Relaxed structures from a DFT study of an adlayer of atomic N on Al-terminated Ni2Al3(10-11)

They can include metastable forms and reference structures, such as a clean host or a free molecule. Learned potentials proposed many of the starting structures, and made any amorphous part.

A slab (Al60N13Ni30), relaxed in rev-vdW-DF2 with the first 50 atoms held:
103
Lattice="11.7163 0 0 -5.5533 10.3166 0 0 0 22.5" pbc="T T F"
Al 5.361 1.13 6
Al 1.908 3.193 6
Al -1.546 5.256 6
Al 6.716 7.32 6
Al 3.262 9.383 6
Al 2.685 0.572 6.107
Al 8.154 1.882 6.054
Al -0.769 2.635 6.107
Al 4.7 3.946 6.054
Al 7.493 4.698 6.107
Al 1.246 6.009 6.054
Al 4.039 6.762 6.107
Al -2.208 8.072 6.054
Al 0.585 8.825 6.107
Al 6.055 10.136 6.054
Ni 9.837 0.777 7.418
Ni 6.383 2.841 7.418
Ni 2.929 4.904 7.418
Ni -0.524 6.967 7.418
Ni -3.978 9.031 7.418
Ni 7.162 0.221 7.528
Ni 3.708 2.284 7.528
Ni 0.254 4.348 7.528
Ni -3.2 6.411 7.528
Ni 5.063 8.474 7.528
Al 2.598 0.427 8.839
Al -0.856 2.49 8.839
Al 7.407 4.553 8.839
Al 3.953 6.617 8.839
Al 0.499 8.68 8.839
Al 5.391 1.179 8.892
Al 8.184 1.932 8.946
Al 1.937 3.243 8.892
Al 4.73 3.995 8.946
Al -1.517 5.306 8.892
Al 1.276 6.059 8.946
Al 6.746 7.369 8.892
Al -2.178 8.122 8.946
Al 3.292 9.433 8.892
Al 6.085 10.185 8.946
Ni 7.074 0.074 10.257
Ni 3.62 2.138 10.257
Ni 0.166 4.201 10.257
Ni -3.287 6.264 10.257
Ni 4.975 8.328 10.257
Ni 0.945 1.582 10.366
Ni 9.207 3.645 10.366
Ni 5.753 5.708 10.366
Ni 2.299 7.771 10.366
Ni -1.155 9.835 10.366
Al 2.651 0.464 11.707
Al 8.061 1.794 11.667
Al -0.823 2.48 11.716
Al 4.624 3.848 11.657
Al 7.457 4.667 11.713
Al 1.214 5.875 11.658
Al 3.983 6.67 11.699
Al -2.299 7.934 11.731
Al 0.465 8.68 11.69
Al 5.949 10.034 11.652
Al 5.405 1.222 11.833
Al 1.965 3.257 11.825
Al -1.473 5.342 11.778
Al 6.773 7.444 11.762
Al 3.291 9.485 11.768
Ni 9.142 3.478 12.984
Ni 2.183 7.646 12.992
Ni 9.844 0.818 13.105
Ni 0.838 1.312 13.09
Ni 6.476 3.059 13.07
Ni 2.989 5.04 13.112
Ni 5.615 5.54 13.072
Ni -0.402 6.976 13.14
Ni -1.283 9.591 13.105
Ni -3.992 9.202 13.172
Al 6.668 7.247 14.473
Al 5.496 1.579 14.642
Al 3.987 6.852 14.627
Al 2.16 3.368 14.725
Al 7.715 4.73 14.745
Al -0.951 4.766 14.743
Al 2.967 9.691 14.689
N 1.189 0.208 14.75
Al -0.91 2.28 14.786
Al 4.716 4.057 14.817
Al 0.464 9.083 14.794
Al 2.988 0.485 14.858
Al 5.674 9.845 14.878
Al 8.081 2.007 14.968
N 9.287 3.579 14.992
Al 1.427 6.27 14.999
Al -2.013 7.51 15
N 2.141 8.022 15.001
N 6.935 0.417 15.057
N 3.722 2.245 15.078
N 0.386 3.524 15.137
N 9.759 0.751 15.222
N 6.483 3.241 15.165
N 3.015 5.166 15.206
N -0.423 6.473 15.179
N 8.187 6.486 15.197
N 5.17 8.14 15.187
N -1.401 9.319 15.161

A slab (Al60N15Ni30), relaxed in rev-vdW-DF2 with the first 50 atoms held:
105
Lattice="11.7163 0 0 -5.5533 10.3166 0 0 0 22.5" pbc="T T F"
Al 5.361 1.13 6
Al 1.908 3.193 6
Al -1.546 5.256 6
Al 6.716 7.32 6
Al 3.262 9.383 6
Al 2.685 0.572 6.107
Al 8.154 1.882 6.054
Al -0.769 2.635 6.107
Al 4.7 3.946 6.054
Al 7.493 4.698 6.107
Al 1.246 6.009 6.054
Al 4.039 6.762 6.107
Al -2.208 8.072 6.054
Al 0.585 8.825 6.107
Al 6.055 10.136 6.054
Ni 9.837 0.777 7.418
Ni 6.383 2.841 7.418
Ni 2.929 4.904 7.418
Ni -0.524 6.967 7.418
Ni -3.978 9.031 7.418
Ni 7.162 0.221 7.528
Ni 3.708 2.284 7.528
Ni 0.254 4.348 7.528
Ni -3.2 6.411 7.528
Ni 5.063 8.474 7.528
Al 2.598 0.427 8.839
Al -0.856 2.49 8.839
Al 7.407 4.553 8.839
Al 3.953 6.617 8.839
Al 0.499 8.68 8.839
Al 5.391 1.179 8.892
Al 8.184 1.932 8.946
Al 1.937 3.243 8.892
Al 4.73 3.995 8.946
Al -1.517 5.306 8.892
Al 1.276 6.059 8.946
Al 6.746 7.369 8.892
Al -2.178 8.122 8.946
Al 3.292 9.433 8.892
Al 6.085 10.185 8.946
Ni 7.074 0.074 10.257
Ni 3.62 2.138 10.257
Ni 0.166 4.201 10.257
Ni -3.287 6.264 10.257
Ni 4.975 8.328 10.257
Ni 0.945 1.582 10.366
Ni 9.207 3.645 10.366
Ni 5.753 5.708 10.366
Ni 2.299 7.771 10.366
Ni -1.155 9.835 10.366
Al 2.6 0.43 11.688
Al 8.091 1.777 11.677
Al -0.854 2.493 11.688
Al 4.637 3.84 11.677
Al 7.409 4.558 11.689
Al 1.184 5.903 11.677
Al 3.955 6.62 11.688
Al -2.271 7.966 11.677
Al 0.501 8.683 11.688
Al 5.992 10.03 11.677
Al 5.423 1.233 11.782
Al 1.969 3.296 11.782
Al -1.484 5.359 11.781
Al 6.777 7.423 11.782
Al 3.323 9.487 11.781
Ni 0.862 1.442 13.011
Ni 9.124 3.505 13.011
Ni 5.67 5.57 13.012
Ni 2.216 7.633 13.012
Ni -1.238 9.695 13.011
Ni 9.884 0.856 13.122
Ni 6.429 2.919 13.122
Ni 2.976 4.982 13.122
Ni -0.477 7.045 13.122
Ni -3.931 9.109 13.122
Al 2.684 0.569 14.908
Al 5.416 1.22 14.935
Al -0.771 2.632 14.908
Al 1.962 3.284 14.935
Al 7.492 4.696 14.907
Al -1.493 5.348 14.935
Al 4.038 6.76 14.908
Al 6.77 7.41 14.935
Al 0.585 8.823 14.908
Al 3.318 9.475 14.935
N 0.932 1.561 14.976
Al 8.138 1.855 14.968
N 9.194 3.623 14.976
Al 4.684 3.917 14.969
N 5.74 5.688 14.975
Al 1.23 5.981 14.968
N 2.288 7.751 14.976
Al -2.224 8.046 14.969
N -1.166 9.813 14.976
Al 6.04 10.108 14.968
N 7.136 0.177 15.114
N 9.905 0.89 15.125
N 3.681 2.239 15.113
N 6.449 2.954 15.125
N 0.227 4.303 15.113
N 2.997 5.015 15.126
N -3.226 6.367 15.115
N -0.457 7.08 15.126
N 5.037 8.431 15.116
N -3.91 9.143 15.126
